Q: What does r2SCAN+rVV10 give for Sn2Cd2As3P in C2?
A: The magnetization M is 0.00 Bohr magnetons per atom.

Q: What does DFT-r2SCAN give for V2HfMgN4 in P-3m1?
A: The magnetization M is 0.00 Bohr magnetons per atom.

Task: estimate the DFT-r2SCAN result for Cu2Cs6Si2Te7Se in Pm.
Answer: magnetization M 0.00 Bohr magnetons per atom

Task: estimate the DFT-HSE06 result for Cu2KSbSe4 in I-42m.
Answer: magnetization M 0.00 Bohr magnetons per atom

Q: What does revTPSS give for InO in I4/mmm?
A: The magnetization M is 0.00 Bohr magnetons per atom.

Task: estimate the r2SCAN+rVV10 result for VAg3Se4 in P-43m.
Answer: magnetization M 0.00 Bohr magnetons per atom

Task: estimate the DFT-r2SCAN result for HfTi4InGaC3 in R3m.
Answer: magnetization M 0.00 Bohr magnetons per atom

Task: estimate the DFT-r2SCAN result for Mn5Cu2LiTe8 in P-4m2.
Answer: magnetization M 1.38 Bohr magnetons per atom